Computed values

formula	space group	system	theory	result
rhombohedral HgIn$_{4}$P$_{4}$Se	R3m	-	r2SCAN	lowest optical phonon at the zone centre (negative if imaginary) 21.60 cm⁻¹
In3YSb2Te6	Cm	-	r2SCAN	volume 35 Å³ per atom
Pd₄InGaAl₄	C2/m	-3% strain applied along the [001] axis	r2SCAN	lattice constant a 12.69 Å; lattice constant b 4.348 Å; lattice constant c 7.272 Å; density 7.217 g/cm³; mean distance to the nearest neighbour 2.515 Å; shortest distance from Ga to its first shell of neighbours 2.508 Å
orthorhombic NbPSe	Immm	-	PBEsol	energy of formation -0.8 eV per atom
rhombohedral Nb$_{2}$Mn$_{3}$Sn	R$\bar{3}$m	-	MACE-MPA-0 (machine-learned potential)	energy of formation -0.1 eV per atom
monoclinic Sc$_{2}$CuAgSn$_{2}$S$_{6}$	Cm	-	r2SCAN	lowest optical phonon at the zone centre (negative if imaginary) 25.31 cm⁻¹; mean electronic relative permittivity 9.649; long-wavelength refractive index (mean over directions) 3.106
rhombohedral Ti$_{2}$NP	R3m	-	HSE12	density of states within about 0.2 eV of the Fermi level 0.089 states/eV per atom
tetragonal VW$_{2}$	I4/mmm	sheared by +3% between the [001] and [110] axes	TM	density of states within about 0.2 eV of the Fermi level 0.466 states/eV per atom; mean Fermi velocity 6.515 10⁵ m/s; energy relative to the unstrained cell 4.094 meV/atom; shear stress 3.160 GPa